Calculated properties

Formula; Case; Functional; Remark; Oxygen-17 quadrupolar coupling C_Q [MHz]
amorphous-phase InGaZnO4; "O atom (bonded to 1 In and 2 Zn; 3.50 Å from the defect) at an O vacancy (charge +2; the missing O was bonded to 2 In and 1 Zn; nearest metals Zn at 2.0 Å, In at 2.1 Å, In at 2.3 Å, Zn at 2.7 Å and Zn at 3.1 Å)"; HSE06 on r2SCAN geometries; "such values missed their lab check; a learned potential made the glass"; 4.57